PBE predicts that a sheet of Bi2Sb2As2Se2Te7 has a ΔE_mix vs. isostructural 2D Bi2Sb4Se2Te7 and 2D Bi2As4Se2Te7 of 0.426 meV per atom.